DFT results

Within PET-OMat-S (machine-learned potential), Ga5P3As2 (R3m) (-1.5% uniaxial strain along [1-100]) is found to have an energy relative to the unstrained cell of 1.714 meV/atom and a uniaxial stress, positive in tension of -1.691 GPa.

TiVO4 (Pmn21) (+0.5% biaxial strain in the (001) plane) was studied in DFT (PBEsol), where its longest distance from Ti to its first shell of neighbours equals 2.036 Å and its strain normal to the (001) plane equals -0.614 %.

Within SevenNet-0 (machine-learned potential), ordered In0.2Sc0.8N (R3m) is found to have a bulk modulus of 141 GPa.

Within PET-MAD-S 1.6 (machine-learned potential), ordered Ga0.25Al0.75As (Cm) (sheared by +4.5% between the [001] and [010] axes) is found to have an energy relative to the unstrained cell of 5.682 meV/atom and a shear stress of 1.827 GPa.

InBN2 (R3m) (at 2 GPa) was studied in DFT (PBE) (remark: without LO-TO splitting), where its highest zone-center phonon equals 1146 cm⁻¹.

Within PET-OMAD-S (machine-learned potential), Pb2ZrNbO6 (P4/mmm) (uniaxial strain ∥ [100]: +2.4%, transverse dimensions constant) is found to have an energy relative to the unstrained cell of 5.873 meV/atom and a uniaxial stress, positive in tension of 5.584 GPa.

Within RPBE, Al3P2As (C222) (+0.8% (001) biaxial strain) is found to have a theoretical band gap of 1.43 eV.

A sheet of ordered W0.5Mo0.5S2 (uniaxial strain of +1.5% in the sheet plane, transverse to the shortest primitive vector, no Poisson relaxation) was studied in HSE06@PBE, where its electron affinity equals 3.69 eV.

Ge2BiSbSe5 (R3m) was studied in optB88-vdW, where its volume equals 27.7 Å³ per atom.

NbMo (Cmmm) was studied in MACE-MPA-0 (machine-learned potential), where its lowest optical phonon at the zone centre (negative if imaginary) equals 175.3 cm⁻¹.

Within SevenNet-0 (machine-learned potential), ordered Hg0.5Zn0.5S (P3m1) is found to have a lowest optical phonon at the zone centre (negative if imaginary) of 45.84 cm⁻¹.

MnPtGa (P6_3/mmc) (uniaxial [1-100] strain of +0.5%) was studied in DFT (PBEsol), where its density of states within about 0.2 eV of the Fermi level equals 0.575 states/eV per atom, its spin polarisation near the Fermi level equals -30.52 %, its largest spin moment on one atom equals 3.268 μB, its energy relative to the unstrained cell equals 0.154 meV/atom and its uniaxial stress, positive in tension equals 0.739 GPa.